First-principles data

With HSE06+D3, we obtain for monoclinic LiCd<sub>2</sub>InS<sub>4</sub> in P2/m a total magnetic moment per atom of 0.00 Bohr magnetons per atom.
With r²SCAN+rVV10, we obtain for rhombohedral TlAl<sub>3</sub>(BO<sub>3</sub>)<sub>4</sub> in R32 an electron effective mass m* of 0.55 m_e.